bare Al(111), ordered monolayer of the phosphonic acid C6H6F9O3P (R-PO(OH)2 → RPO3H* + ½ H2, R = 1H,1H,2H,2H-perfluorohexyl), 2.42 molecules per nm², 1 per cell by optB88-vdW on rev-vdW-DF2 geometries (remark: not checked against measurements; a thicker slab binds a little more weakly) → per-molecule reaction energy ΔE_r (from the uncoated surface and gaseous reactant, ΔE_r < 0 favorable) -3.19 eV
bare Ir(111), ordered monolayer of the thiol C10H5F17S (R-SH → RS* + ½ H2, R = 1H,1H,2H,2H-perfluorodecyl), 3.14 molecules per nm², 2 per cell by rev-vdW-DF2 (remark: not checked against measurements; a thicker slab probably binds a little more strongly) → per-molecule reaction energy ΔE_r (from the uncoated surface and gaseous reactant, ΔE_r < 0 favorable) -2.41 eV, monolayer formation energy per unit area from the uncoated surface and the gas (negative if favourable) -7.6 eV/nm²
pristine (111) facet of Rh, ordered monolayer of the alcohol C18H38O (R-OH → RO* + ½ H2, R = octadecyl), surface density 4.6 molecules per nm², 2 in each cell by BEEF-vdW on rev-vdW-DF2 geometries (remark: not checked against measurements) → per-molecule reaction energy ΔE_r (from the uncoated surface and gaseous reactant, ΔE_r < 0 favorable) -1.12 eV, work function of the surface without the monolayer 5.36 eV
clean RuO2(110) surface, ordered monolayer of the amine C12H27N (R-NH2 → RNH2*, R = dodecyl), surface density 5.1 molecules per nm², 2 in each cell by BEEF-vdW on rev-vdW-DF2 geometries (remark: not checked against measurements; r2SCAN+rVV10's magnetism here may be an artefact; not every molecule is bonded to the surface; without spin, though the layer may be magnetic) → per-molecule reaction energy ΔE_r (from the uncoated surface and gaseous reactant, ΔE_r < 0 favorable) -1.83 eV
clean NiAl(110) surface, ordered monolayer of the thiol C11H25NS (R-SH → RS* + ½ H2, R = 11-aminoundecyl), surface density 4.33 molecules per nm², 1 in each cell by rev-vdW-DF2 (remark: not checked against measurements) → per-molecule reaction energy ΔE_r (from the uncoated surface and gaseous reactant, ΔE_r < 0 favorable) -2.10 eV, monolayer formation energy per unit area from the uncoated surface and the gas (negative if favourable) -9.1 eV/nm², work function of the surface without the monolayer 4.95 eV
4H-SiC(0001) surface with 1 ML OH (one per outermost Si atom), ordered monolayer of the aminosilane C10H16F9NSi (O-H* + R-SiMe2(NMe2) → O-SiMe2R* + HNMe2, R = 1H,1H,2H,2H-perfluorohexyl), surface density 2.04 molecules per nm², 1 in each cell by BEEF-vdW on rev-vdW-DF2 geometries (remark: not checked against measurements; on the hexagonally stacked one of this polytype's two terraces) → per-molecule reaction energy ΔE_r (from the uncoated surface and gaseous reactant, ΔE_r < 0 favorable) -0.63 eV
bare AlN(10-10), ordered monolayer of the carboxylic acid C13H10O2 (R-COOH → RCOO* + H*, R = biphenyl-4-yl, H* on a surface anion), 2.59 molecules per nm², 2 per cell by r2SCAN+rVV10 on rev-vdW-DF2 geometries (remark: not checked against measurements) → per-molecule reaction energy ΔE_r (from the uncoated surface and gaseous reactant, ΔE_r < 0 favorable) -5.44 eV
pristine (0001) facet of Ti, ordered monolayer of the amine C6H7N (R-NH2 → RNH2*, R = phenyl), surface density 3.37 molecules per nm², 1 in each cell by BEEF-vdW on rev-vdW-DF2 geometries (remark: not checked against measurements; r2SCAN+rVV10's magnetism here may be an artefact; a ring has leant over, and binds through its carbons; without spin, though the layer may be magnetic) → per-molecule reaction energy ΔE_r (from the uncoated surface and gaseous reactant, ΔE_r < 0 favorable) -1.88 eV
bare Re(0001), ordered monolayer of the thiol C18H38S (R-SH → RS* + ½ H2, R = octadecyl), 4.36 molecules per nm², 2 per cell by BEEF-vdW on rev-vdW-DF2 geometries (remark: not checked against measurements) → per-molecule reaction energy ΔE_r (from the uncoated surface and gaseous reactant, ΔE_r < 0 favorable) -2.81 eV, work function of the surface without the monolayer 5.23 eV
pristine (111) facet of Ag, ordered monolayer of the phosphonic acid C6H2F5O3P (R-PO(OH)2 → RPO3H* + ½ H2, R = pentafluorophenyl), surface density 3.97 molecules per nm², 2 in each cell by r2SCAN+rVV10 on rev-vdW-DF2 geometries (remark: not checked against measurements) → per-molecule reaction energy ΔE_r (from the uncoated surface and gaseous reactant, ΔE_r < 0 favorable) -1.85 eV, work function of the surface without the monolayer 4.55 eV
bare GaN(10-10), ordered monolayer of the phosphonic acid C12H11O3P (R-PO(OH)2 → RPO3H* + H*, R = biphenyl-4-yl, H* on a surface anion), 2.43 molecules per nm², 2 per cell by optB88-vdW on rev-vdW-DF2 geometries (remark: not checked against measurements; protons moved, so the layer isn't quite the equation's product) → per-molecule reaction energy ΔE_r (from the uncoated surface and gaseous reactant, ΔE_r < 0 favorable) -5.94 eV
bare WC(0001), ending in W, ordered monolayer of the phosphonic acid C10H6F17O3P (R-PO(OH)2 → RPO3H* + ½ H2, R = 1H,1H,2H,2H-perfluorodecyl), surface density 3.42 molecules per nm², 1 in each cell by optB88-vdW on rev-vdW-DF2 geometries (remark: not checked against measurements) → per-molecule reaction energy ΔE_r (from the uncoated surface and gaseous reactant, ΔE_r < 0 favorable) -3.95 eV
hydroxylated (1-102) surface of α-Al2O3, with 4.1 terminal and 4.1 bridging OH per square nanometre, ordered monolayer of the silanetriol C8H20O3Si (O-H* + R-Si(OH)3 → O-Si(OH)2R* + H2O, R = octyl), surface density 4.11 molecules per nm², 1 in each cell by r2SCAN+rVV10 on rev-vdW-DF2 geometries (remark: not checked against measurements; the silanes aren't cross-linked; protons moved, so the layer isn't quite the equation's product) → per-molecule reaction energy ΔE_r (from the uncoated surface and gaseous reactant, ΔE_r < 0 favorable) -2.57 eV
bare rutile GeO2(110), ordered monolayer of the phosphonic acid C18H39O3P (R-PO(OH)2 → RPO3H* + H*, R = octadecyl, H* on a surface anion), 4.2 molecules per nm², 3 per cell by BEEF-vdW on rev-vdW-DF2 geometries (remark: not checked against measurements; sensitive to the slab's thickness; not every molecule is bonded to the surface; protons moved, so the layer isn't quite the equation's product) → per-molecule reaction energy ΔE_r (from the uncoated surface and gaseous reactant, ΔE_r < 0 favorable) -2.92 eV
clean TiN(100) surface, ordered monolayer of the phosphonic acid C11H26NO3P (R-PO(OH)2 → RPO3H* + ½ H2, R = 11-aminoundecyl), surface density 3.74 molecules per nm², 1 in each cell by rev-vdW-DF2 (remark: not checked against measurements) → per-molecule reaction energy ΔE_r (from the uncoated surface and gaseous reactant, ΔE_r < 0 favorable) -4.00 eV, monolayer formation energy per unit area from the uncoated surface and the gas (negative if favourable) -14.9 eV/nm², work function of the surface without the monolayer 3.20 eV
pristine (110) facet of W, ordered monolayer of the phosphonic acid C11H23O3P (R-PO(OH)2 → RPO3H* + ½ H2, R = undec-10-enyl), surface density 3.54 molecules per nm², 1 in each cell by rev-vdW-DF2 (remark: not checked against measurements) → per-molecule reaction energy ΔE_r (from the uncoated surface and gaseous reactant, ΔE_r < 0 favorable) -3.50 eV, monolayer formation energy per unit area from the uncoated surface and the gas (negative if favourable) -12.4 eV/nm², work function of the surface without the monolayer 5.06 eV
bare rutile SnO2(110), ordered monolayer of the phosphonic acid C12H27O3P (R-PO(OH)2 → RPO3H* + H*, R = dodecyl, H* on a surface anion), 2.33 molecules per nm², 1 per cell by rev-vdW-DF2 (remark: not checked against measurements; sensitive to the slab's thickness; protons moved, so the layer isn't quite the equation's product) → per-molecule reaction energy ΔE_r (from the uncoated surface and gaseous reactant, ΔE_r < 0 favorable) -4.55 eV, monolayer formation energy per unit area from the uncoated surface and the gas (negative if favourable) -10.6 eV/nm²
bare Pt(111), ordered monolayer of the phosphonic acid C11H25O4P (R-PO(OH)2 → RPO3H* + ½ H2, R = 11-hydroxyundecyl), 4.28 molecules per nm², 2 per cell by r2SCAN+rVV10 on rev-vdW-DF2 geometries (remark: not checked against measurements) → per-molecule reaction energy ΔE_r (from the uncoated surface and gaseous reactant, ΔE_r < 0 favorable) -1.96 eV, work function of the surface without the monolayer 5.84 eV
bare CoSi2(111), ending in a Si-Co-Si trilayer, ordered monolayer of the thiol C18H38S (R-SH → RS* + ½ H2, R = octadecyl), surface density 5.47 molecules per nm², 2 in each cell by optB88-vdW on rev-vdW-DF2 geometries (remark: not checked against measurements) → per-molecule reaction energy ΔE_r (from the uncoated surface and gaseous reactant, ΔE_r < 0 favorable) -1.92 eV
clean RuAl(110) surface, ordered monolayer of the thiol C7H8S (R-SH → RS* + ½ H2, R = benzyl), surface density 3.19 molecules per nm², 2 in each cell by r2SCAN+rVV10 on rev-vdW-DF2 geometries (remark: not checked against measurements; r2SCAN+rVV10's magnetism here may be an artefact; a ring has leant over, and binds through its carbons) → per-molecule reaction energy ΔE_r (from the uncoated surface and gaseous reactant, ΔE_r < 0 favorable) -2.99 eV
pristine (111) facet of Au, ordered monolayer of the alcohol C10H5F17O (R-OH → RO* + ½ H2, R = 1H,1H,2H,2H-perfluorodecyl), surface density 2.29 molecules per nm², 1 in each cell by optB88-vdW on rev-vdW-DF2 geometries (remark: not checked against measurements; without the herringbone reconstruction) → per-molecule reaction energy ΔE_r (from the uncoated surface and gaseous reactant, ΔE_r < 0 favorable) -0.26 eV
pristine (100) facet of Cu, ordered monolayer of the carboxylic acid C13H23F3O2 (R-COOH → RCOO* + ½ H2, R = 12,12,12-trifluorododecyl), surface density 3.16 molecules per nm², 1 in each cell by optB88-vdW on rev-vdW-DF2 geometries (remark: not checked against measurements) → per-molecule reaction energy ΔE_r (from the uncoated surface and gaseous reactant, ΔE_r < 0 favorable) -2.40 eV
clean Cu2O(111) surface, ordered monolayer of the carboxylic acid C7HF5O2 (R-COOH → RCOO* + H*, R = pentafluorophenyl, H* on a surface anion), surface density 2.15 molecules per nm², 2 in each cell by optB88-vdW on rev-vdW-DF2 geometries (remark: not checked against measurements; a non-stoichiometric surface may be more stable; protons moved, so the layer isn't quite the equation's product; includes a rearrangement of the surface) → per-molecule reaction energy ΔE_r (from the uncoated surface and gaseous reactant, ΔE_r < 0 favorable) -2.10 eV
bare anatase TiO2(101), ordered monolayer of the carboxylic acid C7H5F9O2 (R-COOH → RCOO* + H*, R = 1H,1H,2H,2H-perfluorohexyl, H* on a surface anion), 2.07 molecules per nm², 2 per cell by rev-vdW-DF2 (remark: not checked against measurements) → per-molecule reaction energy ΔE_r (from the uncoated surface and gaseous reactant, ΔE_r < 0 favorable) -1.71 eV, monolayer formation energy per unit area from the uncoated surface and the gas (negative if favourable) -3.5 eV/nm²
diamond(111), with one H on each top C atom, ordered monolayer of the alkene C20H40 (C-H* + R-CH=CH2 → C-CH2CH2R*, R = octadecyl), 3.65 molecules per nm², 1 per cell by optB88-vdW on rev-vdW-DF2 geometries (remark: not checked against measurements) → per-molecule reaction energy ΔE_r (from the uncoated surface and gaseous reactant, ΔE_r < 0 favorable) -2.29 eV
clean ZrN(100) surface, ordered monolayer of the carboxylic acid C13H26O2 (R-COOH → RCOO* + ½ H2, R = dodecyl), surface density 3.18 molecules per nm², 1 in each cell by r2SCAN+rVV10 on rev-vdW-DF2 geometries (remark: not checked against measurements) → per-molecule reaction energy ΔE_r (from the uncoated surface and gaseous reactant, ΔE_r < 0 favorable) -4.01 eV, work function of the surface without the monolayer 2.28 eV
pristine (10-10) surface of wurtzite ZnO, ordered monolayer of the carboxylic acid C7H6O2 (R-COOH → RCOO* + H*, R = phenyl, H* on a surface anion), surface density 2.98 molecules per nm², 1 in each cell by r2SCAN+rVV10 on rev-vdW-DF2 geometries (remark: not checked against measurements) → per-molecule reaction energy ΔE_r (from the uncoated surface and gaseous reactant, ΔE_r < 0 favorable) -2.91 eV
adsorbate-free β-phase Ga2O3(010), ordered monolayer of the thiol C18H38S (R-SH → RS* + H*, R = octadecyl, H* on a surface anion), surface density 4.37 molecules per nm², 3 in each cell by r2SCAN+rVV10 on rev-vdW-DF2 geometries (remark: not checked against measurements; the uncoated surface has a lower, rebuilt form) → per-molecule reaction energy ΔE_r (from the uncoated surface and gaseous reactant, ΔE_r < 0 favorable) -3.53 eV
bare (001)-oriented monoclinic ZrO2 surface, ordered monolayer of the thiol C4H10S (R-SH → RS* + H*, R = butyl, H* on a surface anion), surface density 2.48 molecules per nm², 2 in each cell by BEEF-vdW on rev-vdW-DF2 geometries (remark: not checked against measurements; the surface may rebuild to a lower form) → per-molecule reaction energy ΔE_r (from the uncoated surface and gaseous reactant, ΔE_r < 0 favorable) -1.28 eV
bare tetragonal SrTiO3(001), SrO-ended, ordered monolayer of C6H6O (R-OH → RO* + H*, R = phenyl, H* on a surface anion), surface density 2.2 molecules per nm², 2 in each cell by rev-vdW-DF2 (remark: not checked against measurements) → per-molecule reaction energy ΔE_r (from the uncoated surface and gaseous reactant, ΔE_r < 0 favorable) -2.01 eV, monolayer formation energy per unit area from the uncoated surface and the gas (negative if favourable) -4.4 eV/nm²
pristine (110) facet of Ta, ordered monolayer of the phosphonic acid C6H2F5O3P (R-PO(OH)2 → RPO3H* + ½ H2, R = pentafluorophenyl), surface density 3.72 molecules per nm², 2 in each cell by optB88-vdW on rev-vdW-DF2 geometries (remark: not checked against measurements) → per-molecule reaction energy ΔE_r (from the uncoated surface and gaseous reactant, ΔE_r < 0 favorable) -3.64 eV
bare Nb(110), ordered monolayer of the phosphonic acid C8H19O3P (R-PO(OH)2 → RPO3H* + ½ H2, R = octyl), 4.34 molecules per nm², 1 per cell by BEEF-vdW on rev-vdW-DF2 geometries (remark: not checked against measurements) → per-molecule reaction energy ΔE_r (from the uncoated surface and gaseous reactant, ΔE_r < 0 favorable) -3.13 eV, work function of the surface without the monolayer 4.68 eV